Computed values

Within HSE06 (partly with r2SCAN force constants) + T-matrix and Boltzmann transport, C<sub>Zr</sub> in monoclinic zirconia (q = 0, C displaced into an interstitial–vacancy-like geometry, n<sub>def</sub> = 1 × 10²⁰ cm⁻³) (remark: the same calculation in r2SCAN missed its lab check; the host's anharmonic force constants fit less well than usual) is found to have a mean phonon-defect scattering rate τ⁻¹ at 1.5 THz from the mass perturbation V<sub>M</sub> alone of 0.32 ns⁻¹, a mean phonon-defect scattering rate τ⁻¹ at 2 THz from the mass perturbation V<sub>M</sub> alone of 0.97 ns⁻¹, a mean phonon-defect scattering rate τ⁻¹ at 3 THz from the mass perturbation V<sub>M</sub> alone of 5.0 ns⁻¹, a mean phonon-defect scattering rate τ⁻¹ at 4 THz from the mass perturbation V<sub>M</sub> alone of 16 ns⁻¹, a mean phonon-defect scattering rate τ⁻¹ at 6 THz from the mass perturbation V<sub>M</sub> alone of 64 ns⁻¹ and a mean phonon-defect scattering rate τ⁻¹ at 8 THz from the mass perturbation V<sub>M</sub> alone of 63 ns⁻¹.